Calculated properties

At the rev-vdW-DF2 level, the band of the O-H stretch of weakly hydrogen-bonded OH bonded to Si (one mode per cell) at the reacting site before the step O-H* + O-Ru(EtCp)* → (O)2Ru* + EtCpH (earlier: Ru(EtCp)(dmpd) binds at O-H and loses dmpd as Hdmpd; dmpd = 2,4-dimethylpentadienyl) on a-SiO2 (4.1 OH/nm²) (1.5 nm² per periodic cell) (remark: one small patch, and a learned potential made the glass) shows an average length of the stretching bonds of 0.977 Å.

According to r2SCAN+rVV10, the band of the antisymmetric N-H stretch of NH2 bonded to Hf and N (one mode per cell) at the reacting site after the step N-HfCl3* + N2H4 → N-HfCl2(NHNH2)* + HCl (earlier: HfCl4 binds at N-H and loses Cl as HCl) on β-Si3N4(0001) with 6.0 NH2/nm² and 6.0 NH/nm² (1.5 nm² per periodic cell) (remark: the product may have lower forms) has an average length of the stretching bonds of 1.016 Å and a longitudinal Cartesian force constant between the bonded atoms of 39.6 eV/Å².

According to r2SCAN+rVV10, the band of the C-H stretch of CH3 bonded to Al and Ru (the lower in wavenumber of 2 such; one mode per cell) at the reacting site after the step AlMe3 → AlMe2* + Me* on (2×2)-O/Ru(0001), 0.25 ML in hcp hollow sites (1.0 nm² per periodic cell) (remark: the product may have lower forms) has an average length of the stretching bonds of 1.106 Å and a longitudinal Cartesian force constant between the bonded atoms of 25.8 eV/Å².